Calculated properties

crystal  symmetry  case  method  remark  E_surf [J m-2]
alpha-LiN3(0 1 0) surface  -  6.6 Å film  DFT (r2SCAN)  -  0.24
Ti4VPd3  P4/mmm  (110) surface, 8.1 Å film  DFT (LDA)  doubtful: it includes the strain energy of another functional's geometry  2.34